DFT results

| Formula | Space group | Case | Theory | Remark | Result | observed |
|---|---|---|---|---|---|---|
| Sr$_2$FeAuO$_6$ | R$\bar{3}$, rhombohedral | - | DFT-PBEsol | not the ground state | mean density of states in a window of roughly ±0.2 eV centred on E$_F$ 0.253 states/eV per atom; spin polarization near the Fermi level -22.78 %; maximum local spin moment 2.622 μB | - |
| ScW | P4/nmm, tetragonal | using the TiW cell parameters | DFT (LDA) | - | mean density of states in a window of roughly ±0.2 eV centred on E$_F$ 0.821 states/eV per atom; mean Fermi velocity ⟨v$_F$⟩ 3.986 10⁵ m/s | - |
| Bi2SbS | R-3m | - | MS-B86bl | - | mean density of states in a window of roughly ±0.2 eV centred on E$_F$ 0.526 states/eV per atom; mean Fermi velocity ⟨v$_F$⟩ 9.710 10⁵ m/s | - |
| PtPd$_2$ | Cmcm, orthorhombic | under uniaxial strain of -4.5% in the [001] direction, other dimensions fixed | DFT-PBEsol | - | mean density of states in a window of roughly ±0.2 eV centred on E$_F$ 1.753 states/eV per atom; E$_{strain}$ 28.52 meV per atom; applied uniaxial stress (σ > 0 for tension) -14.79 GPa | - |
| Cu$_6$Ga$_2$N | Fm$\bar{3}$m, cubic | - | DFT (LDA) | doubtful | mean density of states in a window of roughly ±0.2 eV centred on E$_F$ 0.391 states/eV per atom | - |
| ScTaB4 | P6/mmm | on the lattice of ScVB4 | OFR2 | - | mean density of states in a window of roughly ±0.2 eV centred on E$_F$ 0.142 states/eV per atom | - |
| FeGe$_2$ | I4/mcm, tetragonal | under uniaxial strain of -2.4% in the [001] direction, other dimensions fixed | r2SCAN+rVV10 | - | mean density of states in a window of roughly ±0.2 eV centred on E$_F$ 0.384 states/eV per atom; spin polarization near the Fermi level -2.86 %; maximum local spin moment 1.884 μB | unstrained FeGe2 (I4/mcm): ordered moment = 1 μB (for Fe, 4.2 K, approximate) |
| Ti3RhAl3Sn2 | P-62m | on the lattice of Sc3RhAl3Sn2 | DFT-r2SCAN | - | mean density of states in a window of roughly ±0.2 eV centred on E$_F$ 0.596 states/eV per atom; spin polarization near the Fermi level 46.57 %; maximum local spin moment 0.855 μB | - |
| Hf$_2$NbCN$_2$ | Imm2, orthorhombic | - | WC | - | mean density of states in a window of roughly ±0.2 eV centred on E$_F$ 0.316 states/eV per atom | - |
| Cu$_4$Zn$_2$Al | I4/mmm, tetragonal | - | DFT-PBEsol | - | mean density of states in a window of roughly ±0.2 eV centred on E$_F$ 0.268 states/eV per atom | - |
| NiInCu2 | I-4m2 | - | DFT-r2SCAN | - | mean density of states in a window of roughly ±0.2 eV centred on E$_F$ 0.438 states/eV per atom; mean Fermi velocity ⟨v$_F$⟩ 7.502 10⁵ m/s; ħω_p (directional average) 7.339 eV; free-carrier plasma energy in the ab plane 6.994 eV; intraband plasma energy for polarisation parallel to the c axis 7.985 eV; product of resistivity and electron mean free path, averaged over directions 7.475 10⁻¹⁶ Ω m² | - |
| VRhSb | F-43m | - | r2SCAN+SOC | - | mean density of states in a window of roughly ±0.2 eV centred on E$_F$ 0.700 states/eV per atom; maximum local spin moment 1.263 μB; magnitude of the largest atomic orbital magnetic moment 0.021 μB | - |
| MgCuZnCdSe$_4$ | I$\bar{4}$, tetragonal | at 4 gigapascals | optB86b-vdW | - | mean density of states in a window of roughly ±0.2 eV centred on E$_F$ 0.606 states/eV per atom | - |
| TaTi$_4$VC$_3$ | P3m1, trigonal | - | DFT-r2SCAN | - | mean density of states in a window of roughly ±0.2 eV centred on E$_F$ 0.737 states/eV per atom; spin polarization near the Fermi level 1.74 %; maximum local spin moment 0.364 μB | - |
| HfIrGe | P$\bar{6}$m2, hexagonal | - | DFT-r2SCAN | - | mean density of states in a window of roughly ±0.2 eV centred on E$_F$ 0.608 states/eV per atom; mean Fermi velocity ⟨v$_F$⟩ 4.415 10⁵ m/s; ħω_p (directional average) 4.977 eV; intraband plasma energy for polarisation parallel to the c axis 5.959 eV; product of resistivity and electron mean free path, averaged over directions 10.45 10⁻¹⁶ Ω m²; in-plane ρλ product 13.99 10⁻¹⁶ Ω m² | - |
| TiPdNiGa | F$\bar{4}$3m, cubic | - | DFT-HSE06 | - | mean density of states in a window of roughly ±0.2 eV centred on E$_F$ 0.596 states/eV per atom; mean Fermi velocity ⟨v$_F$⟩ 4.035 10⁵ m/s | - |